r2SCAN+U predicts that TmFeO3 (thulium orthoferrite) (#62) (remark: 4f moments left out) has a magnetic moment per atom of 0.00 Bohr magnetons per atom. DFT (r2SCAN) predicts that Na4CuHgO3 (P4/mmm) has a magnetic moment per atom of 0.00 Bohr magnetons per atom. DFT (r2SCAN) gives Ga2RuO6 (#58) a magnetic moment per atom of 0.00 Bohr magnetons per atom. HSE06+D3 gives C26H26O2N10S14 (#2) a magnetic moment per atom of 0.00 Bohr magnetons per atom. DFT (r2SCAN) predicts that Cr2Be17 (R-3m) has a magnetic moment per atom of 0.26 Bohr magnetons per atom. DFT (r2SCAN) gives Ni3Ga2Ge (Immm) a magnetic moment per atom of 0.00 Bohr magnetons per atom. r2SCAN+rVV10 predicts that BiGeRuO7 (#4) has a magnetic moment per atom of 0.00 Bohr magnetons per atom. DFT (r2SCAN) predicts that NiNb2N4 (#71) has a magnetic moment per atom of 0.00 Bohr magnetons per atom.